Simulation summary

The (11-20) surface plane of aluminum monoxycarbide (Al2CO) (P-6m2) (6.9 Å thick layer) was studied in HSE06@PBE, where its EA equals 2.5 eV.
Within DFT-PBE, a (100)-oriented film of silica (SiO2) (thickness ~8 Å, S replacing the outermost O atoms) (remark: doubtful) is found to have an EA of 3.7 eV.
Within DFT-PBE, the (001) surface plane of silver carbonate (Ag2CO3) (P21/m) (14.8 Å thick layer) is found to have an EA of 5.4 eV.
Within PBE+D3, the Ga3PAs2(100) surface (Imm2) (7.9 Å thick layer) is found to have an EA of 3.9 eV.